PtCo [Pmma]
functional: DFT-PBEsol
lowest Γ-point phonon frequency excluding acoustic modes (imaginary reported as negative): 73.35 cm⁻¹

CuRh$_2$Ge [P4/mmm]
functional: hybrid DFT (HSE06)
lowest Γ-point phonon frequency excluding acoustic modes (imaginary reported as negative): 92.40 cm⁻¹

SnGe$_4$ [Imma], +2.4% (100) biaxial strain, out-of-plane dimension fixed
functional: DFT-PBEsol
lowest Γ-point phonon frequency excluding acoustic modes (imaginary reported as negative): 46.69 cm⁻¹

OsTi$_3$ [Immm]
functional: DFT-PBEsol
lowest Γ-point phonon frequency excluding acoustic modes (imaginary reported as negative): 152.5 cm⁻¹